{"formula": "bixbyite In₂O₃", "case": "nitrogen substitutional on oxygen, charge +3, C1 symmetry", "xc": "HSE06 at r2SCAN's lattice", "bond length N-O (at the defect) [Å]": 1.252}